When Lu6Co2Ga (Immm) is calculated with r2SCAN meta-GGA (remark: the magnetic order is undecided), the maximum local moment m_max is 0.60 Bohr magnetons, the magnetization is 0.00 T, the magnitude of the spin polarization at the Fermi level is 0.0 % and the energetic preference for ferromagnetism over the lowest-lying alternative ordering is -3 meV per magnetic atom.
When CrNiCsF₆ (No. 74) is calculated with r2SCAN+U, the volume per atom is 15.2 Å³ per atom.